Calculated properties

LiCa2AtO6 (No. 148)
functional: DFT-r2SCAN
Ca quadrupolar coupling magnitude: 3.96 MHz
position of the highest-frequency peak in the calcium NQR spectrum: 0.849 MHz
V_zz(At): 0.061 ×10²¹ V/m²
(V_xx − V_yy)/V_zz at the At site: 0.00
V_zz(O): 13.2 ×10²¹ V/m²
(V_xx − V_yy)/V_zz at the O site: 0.11

Ca2Pd3As (No. 166)
functional: DFT-r2SCAN
As quadrupolar coupling magnitude: 58.8 MHz
position of the highest-frequency peak in the arsenic NQR spectrum: 29.4 MHz

SrLa4Al4TiO15 (No. 65)
functional: DFT-r2SCAN
Ti quadrupolar coupling magnitude: 7.50 MHz
position of the highest-frequency peak in the titanium NQR spectrum: 1.60 MHz

Cs3SrMg2H9 (No. 164)
functional: DFT-r2SCAN
Mg quadrupolar coupling magnitude: 0.675 MHz
position of the highest-frequency peak in the magnesium NQR spectrum: 0.202 MHz

Hf3NiPt2GaAl2 (No. 38)
functional: DFT-r2SCAN
Ga quadrupolar coupling magnitude: 9.23 MHz
position of the highest-frequency peak in the gallium NQR spectrum: 4.73 MHz
V_zz(Al): -0.77 ×10²¹ V/m²
(V_xx − V_yy)/V_zz at the Al site: 0.54
Al quadrupolar coupling magnitude: 2.73 MHz
position of the highest-frequency peak in the aluminum NQR spectrum: 0.781 MHz

ScCrAl5 (No. 123)
functional: DFT-r2SCAN
Cr quadrupolar coupling magnitude: 0.161 MHz
position of the highest-frequency peak in the chromium NQR spectrum: 0.080 MHz

CaLaCu2O5 (No. 123)
functional: DFT-r2SCAN
La quadrupolar coupling magnitude: 7.54 MHz
position of the highest-frequency peak in the lanthanum NQR spectrum: 1.62 MHz
V_zz(Cu): -1.54 ×10²¹ V/m²
(V_xx − V_yy)/V_zz at the Cu site: 0.00
Cu quadrupolar coupling magnitude: 8.18 MHz
position of the highest-frequency peak in the copper NQR spectrum: 4.09 MHz

ZrTi2V (No. 123)
functional: DFT-r2SCAN
Ti quadrupolar coupling magnitude: 7.44 MHz
position of the highest-frequency peak in the titanium NQR spectrum: 1.59 MHz
V_zz(V): 1.38 ×10²¹ V/m²
(V_xx − V_yy)/V_zz at the V site: 0.00
V quadrupolar coupling magnitude: 1.74 MHz
position of the highest-frequency peak in the vanadium NQR spectrum: 0.373 MHz